LDA predicts that a (0001) film of Cu2Sn3 (about 13 Å thick, with Al for the outermost Sn) has a theoretical E_gap of 0.00 eV. HSE06 gives Hf8Si(100) in I4/mmm, No. 139 (d_slab = 13.9 Å) a theoretical E_gap of 0.00 eV. GW (G0W0@r²SCAN) predicts that Ga2AlP2Sb(010) in Cm, No. 8 (d_slab = 4.0 Å) has a theoretical E_gap of 3.19 eV. r²SCAN predicts that MgYSc4(101) in P4/mmm, No. 123 (d_slab = 9.6 Å) has a theoretical E_gap of 0.00 eV. r²SCAN gives Ag2CdSiSe2Te2(110) in Fmm2, No. 42 (d_slab = 15.1 Å) a theoretical E_gap of 1.27 eV. HSE06 predicts that Hf2FeN2 in I4/mmm, No. 139 has a theoretical E_gap of 0.00 eV. HISS predicts that ordered Sn0.25Si0.25Ge0.5(010) in Pmc21, No. 26 (H-passivated thin film, t = 14.2 Å) has a theoretical E_gap of 1.12 eV. HSE06+D3(BJ) predicts that a sheet of MoReS3Se in Cm (3 layers) has a theoretical E_gap of 0.00 eV. HSE06 gives Sc2N(11-20) in P63mc, No. 186 (d_slab = 6.4 Å) a theoretical E_gap of 0.00 eV. r²SCAN predicts that HfTaNb in P3m1, No. 156 has a theoretical E_gap of 0.00 eV. PBEsol gives the (11-20) surface of LaGa2Si2 in P-3m1 (12.8 Å film) a theoretical E_gap of 0.00 eV. HSE06 gives ScZrSnC in P63mc, No. 186 a theoretical E_gap of 0.00 eV. HSE06 predicts that ZrTa2N(100) in P4/nmm, No. 129 (d_slab = 9.9 Å) has a theoretical E_gap of 0.00 eV. HSE06 gives Pb4CdTe5(100) in C2/m, No. 12 (d_slab = 11.6 Å) a theoretical E_gap of 0.85 eV. r²SCAN gives Ba2Sn2S3O3 in Fmmm, No. 69 a theoretical E_gap of 0.00 eV. vdW-DF3-opt2 predicts that MgIn2 in C2/c, No. 15 has a theoretical E_gap of 0.00 eV.